| Compound | Symmetry | Functional | Result |
|---|---|---|---|
| CsNbTe₃ | C222₁, orthorhombic | r²SCAN | mean atomic volume 37.2 Å^3/atom |
| ScTa₄N₅ | I4/m, tetragonal | r²SCAN | density 12.98 g/cm^3; decomposition energy (negative if stable) 237 meV atom⁻¹; cohesive energy of the solid 7.30 eV/atom; electronic density of states at the Fermi level N(EF) 0.27 per eV per atom |